DFT results

| Formula | System | Theory | Remark | Highest recoil energy among the slab's oxygen atoms [eV] | Highest recoil energy among the slab's hafnium atoms [eV] | Highest recoil energy among the slab's hydrogen atoms [eV] | Highest recoil energy among the slab's fluorine atoms [eV] |
|---|---|---|---|---|---|---|---|
| hydroxylated monoclinic HfO2(-111), with 2.3 terminal OH and 2.3 bridging OH per nm², after adding 3.1 HF per nm² | one impact of a neutral 25 eV Ar atom, normal incidence, aim point 0.1 Å from the highest-lying Hf, line–atom distances 0.69 Å (F, 0.3 Å above top) and 0.10 Å (Hf, 1.6 Å below top), 0 K slab | r²SCAN molecular dynamics | the total energy wasn't well conserved; one trajectory, not a mean | 3.88 | 1.55 | 0.70 | 11.64 |